Simulation summary

| formula | symmetry | system | theory | net Bader charge on Se in the ground state [e] | Δq_Bader(Se) relative to the pristine bulk [e] |
|---|---|---|---|---|---|
| 2H-WSe2 | No. 194 | complex formed by a missing selenium atom and niobium substituting for tungsten, 2H polytype, at the measured lattice, charge -1, atom: Se with 2 W at 2.50 Å and 1 Nb at 2.54 Å, 2.5 Å from the defect | DFT (r2SCAN) | -0.61 | -0.07 |